Formula, Symmetry, System, Method, Remark, Result
Hf4S2Se3Te3, P3m1, -, PBE+D3(BJ), -, DOS near E_F (about ±0.4 eV) 0.216 states/eV per atom
hexagonal TaMnSe2Te2, "P-6m2, hexagonal", "Pb at the Mn position, 1 in 4", rVV10, not the ground state, DOS near E_F (about ±0.4 eV) 0.648 states/eV per atom; spin polarization ratio near the Fermi energy 1.10 %; largest local spin magnetic moment μ_spin 2.733 μB